Calculated properties

gaseous SiF(OMe)2, name: fluorodimethoxosilicon / ωB97M-V//ωB97X-D3(BJ) (remark: not checked against measurements) / ionization energy without geometry relaxation 8.31 eV / IP_ad 6.76 eV / EA (vertical) 0.89 eV / adiabatic electron affinity E_ea 1.83 eV / anion vertical electron detachment energy (VEDE) 2.63 eV
low-density amorphous InGaZnO4 (5.24 g/cm³), O atom (bonded to 1 In, 2 Ga and 1 Zn; 3.48 Å from the defect) at an O vacancy holding one H (charge +1; as H on metal; the missing O was bonded to 2 In and 1 Ga; nearest metals In at 2.0 Å, Ga at 2.0 Å, In at 2.1 Å, Ga at 3.0 Å and In at 3.5 Å) / r2SCAN meta-GGA (remark: not checked against measurements; a learned potential made the glass; without the cell's charged background, about 0.2 eV higher per unit of positive charge; with the core hole its sign may differ) / initial-state O 1s core-level shift (CLS) from the mean O binding energy in the defect-free film 0.28 eV / initial-state ΔBE(O 1s) vs. the same atom without the defect -0.27 eV